Within r²SCAN, an O atom (bonded to 2 In and 1 Ga; 2.60 Å from the defect) at an O vacancy (charge 0; the missing O was bonded to 1 In, 1 Ga and 1 Zn; nearest metals Ga at 1.5 Å, Zn at 1.7 Å, In at 2.1 Å, Ga at 2.8 Å and Ga at 3.3 Å) in reduced-density amorphous InGaZnO$_{4}$ (ρ = 5.53 g cm⁻³) (remark: not checked against measurements; a learned potential made the glass; with the core hole its sign may differ) is found to have an initial-state O 1s binding-energy shift (relative to its element's mean in the defect-free film) of 0.70 eV and an initial-state O 1s binding-energy shift (relative to the same atom without the defect) of 0.20 eV.